First-principles data

At the optB86b-vdW level, Ti$_{3}$Ir$_{2}$NiGa$_{2}$Si (space group Amm2) (remark: doubtful: it includes the strain energy of another functional's geometry) shows an alloy formation enthalpy from the P-62m parent compounds Ti$_{3}$Ir$_{2}$NiGa$_{3}$ and Ti$_{3}$Ir$_{2}$NiSi$_{3}$ of -19.52 meV/atom.